DFT results

[r2SCAN] amorphous oxide with a metal composition of In:Ga:Zn = 1:4:1, O atom (bonded to 3 Ga; 3.67 Å from the defect) at interstitial H (charge +1; as a hydroxyl; nearest metals Ga at 2.4 Å, In at 2.8 Å, Ga at 2.8 Å, Ga at 3.0 Å and In at 3.1 Å) (remark: such values missed their lab check; a learned potential made the glass): ¹⁷O quadrupole coupling C_Q (eQV_zz/h) = 4.32 MHz, quadrupole asymmetry parameter η = 0.38